Simulation summary

Q: What does HSE06 give for a MnTlLi2Br6(100) slab (P-1, triclinic) (film thickness 10.4 Å)?
A: The total magnetic moment per atom is 0.4 μ_B/atom.